Computed values

1. Sc₂CF₂ (space group P-3m1), P_C, in the growth that favours it most: r2SCAN+rVV10 with HSE06 band edges (remark: further charges may be stable) formation energy at the VBM for charge state +1 0.13 eV
2. Hf3ZrO8 (space group P-1), N on O's site, site 2i at 0.05 0.48 0.62, in the growth that favours it most: r2SCAN with HSE06 band edges formation energy at the VBM for charge state +2 -0.06 eV, formation energy at the VBM for charge state 0 2.52 eV, formation energy at the VBM for charge state -1 3.99 eV
3. BaNiO2 (space group Cmcm), La on Ba's site, in the growth that favours it most: r2SCAN with HSE06 band edges (remark: further charges may be stable) formation energy at the VBM for charge state +1 -0.32 eV
4. orthorhombic lead monoxide, Pm_Pb, in the growth that favours it most: r2SCAN+rVV10 with HSE06 band edges formation energy at the VBM for charge state +1 -0.54 eV
5. ZrF4 (space group P21/c), Nb on Zr's site, in the growth that favours it most: r2SCAN with HSE06 band edges formation energy at the VBM for charge state +1 -5.28 eV, formation energy at the VBM for charge state 0 0.13 eV, formation energy at the VBM for charge state -1 7.18 eV
6. MgBe₂Te₃ (space group Cc), Beᵢ, in the growth that favours it most: r2SCAN+rVV10 with HSE06 band edges formation energy at the VBM for charge state +2 0.27 eV, formation energy at the VBM for charge state +1 1.67 eV
7. barium yttrium tantalate (space group Fm-3m), W_Ta, in the growth that favours it most: r2SCAN with HSE06 band edges (remark: further charges may be stable; The perfect crystal gains by a distortion that a defect or a carrier set off in another calculation, so it is probably unstable at 0 K, and these numbers are for the undistorted form) formation energy at the VBM for charge state +1 -3.65 eV, formation energy at the VBM for charge state 0 0.34 eV, formation energy at the VBM for charge state -1 4.67 eV, formation energy at the VBM for charge state -2 9.41 eV
8. Ba₃Ti₂O₇ (space group Fmm2), Baᵢ, in the growth that favours it most: r2SCAN with HSE06 band edges (remark: further charges may be stable) formation energy at the VBM for charge state +2 -1.66 eV
9. orthorhombic Y2TiO5 (space group Pnma), Nb on Ti's site, in the growth that favours it most: r2SCAN with HSE06 band edges formation energy at the VBM for charge state +1 -3.39 eV, formation energy at the VBM for charge state 0 0.96 eV, formation energy at the VBM for charge state -1 5.91 eV
10. Ca₂ZrO₄ (space group Pbam), Pm_Ca, in the growth that favours it most: r2SCAN with HSE06 band edges (remark: further charges may be stable) formation energy at the VBM for charge state 0 0.58 eV
11. ordered Ga₀.₅Al₀.₅Sb (space group P-4m2), Sb_Ga, in the growth that favours it most: r2SCAN+rVV10 with HSE06 band edges formation energy at the VBM for charge state +2 0.53 eV, formation energy at the VBM for charge state +1 0.77 eV, formation energy at the VBM for charge state -2 4.33 eV
12. Sr₆SnO₈ (space group Fm-3m), N_O, site 24e at 0.21 0 0, in the growth that favours it most: r2SCAN with HSE06 band edges (remark: further charges may be stable) formation energy at the VBM for charge state +3 -0.95 eV
13. ScVO4 (space group Cmcm), Mo on V's site, in the growth that favours it most: r2SCAN with HSE06 band edges (remark: further charges may be stable) formation energy at the VBM for charge state +1 -2.93 eV, formation energy at the VBM for charge state 0 0.86 eV
14. Tb₃WO₆(BO₃) (space group P6₃), V_W, in the growth that favours it most: r2SCAN with HSE06 band edges (remark: further charges may be stable) formation energy at the VBM for charge state -2 11.33 eV, formation energy at the VBM for charge state -3 14.81 eV, formation energy at the VBM for charge state -4 17.72 eV, formation energy at the VBM for charge state -6 24.52 eV
15. Hg₆Si₂O₇ (space group C2/m), Cl_O, site 8j at 0.19 0.18 0.26, in equilibrium with the phases into which the crystal would decompose: r2SCAN with HSE06 band edges formation energy at the VBM for charge state +1 1.08 eV
16. NaRhZrO4 (space group Imma), Rh on Na's site, in the growth that favours it most: r2SCAN with HSE06 band edges (remark: further charges may be stable) formation energy at the VBM for charge state +1 0.44 eV
17. foordite tin niobate, V_Nb, in the growth that favours it most: r2SCAN with HSE06 band edges formation energy at the VBM for charge state -1 5.24 eV, formation energy at the VBM for charge state -3 7.50 eV, formation energy at the VBM for charge state -5 10.97 eV
18. SrTiO3 (space group Imma), Al on Ti's site, in the growth that favours it most: r2SCAN with HSE06 band edges (remark: By its imaginary polar vibration the perfect crystal would distort at 0 K, and these numbers are for the undistorted form) formation energy at the VBM for charge state -1 1.61 eV
19. KHfS₂F (space group P2₁/m), Sᵢ, in the growth that favours it most: r2SCAN with HSE06 band edges formation energy at the VBM for charge state +4 0.65 eV, formation energy at the VBM for charge state +3 0.25 eV, formation energy at the VBM for charge state +1 0.65 eV, formation energy at the VBM for charge state 0 0.77 eV
20. BaBiSbO6 (space group P-31c), La on Ba's site, in equilibrium with the phases into which the crystal would decompose: r2SCAN with HSE06 band edges (remark: further charges may be stable) formation energy at the VBM for charge state +1 -1.44 eV
21. ordered Hf₀.₇₅Ti₀.₂₅O₂ (space group I-42m), Nb_Hf, site 4d at 0 0.5 0.25, in the growth that favours it most: r2SCAN with HSE06 band edges (remark: further charges may be stable) formation energy at the VBM for charge state +1 -3.49 eV, formation energy at the VBM for charge state 0 0.58 eV, formation energy at the VBM for charge state -1 5.05 eV
22. Ba₂LaNbO₆ (space group C2/m), Cr_Nb, in the growth that favours it most: r2SCAN with HSE06 band edges formation energy at the VBM for charge state +1 0.12 eV, formation energy at the VBM for charge state 0 1.63 eV, formation energy at the VBM for charge state -1 3.64 eV, formation energy at the VBM for charge state -2 6.28 eV
23. ordered Hf₀.₅Ti₀.₅O₂ (space group I4₁/a), Dy_Hf, in the growth that favours it most: r2SCAN with HSE06 band edges formation energy at the VBM for charge state -1 2.35 eV
24. monoclinic zirconium dioxide (space group P2₁/c), Ruᵢ, in the growth that favours it most: r2SCAN with HSE06 band edges (remark: further charges may be stable) formation energy at the VBM for charge state +1 1.04 eV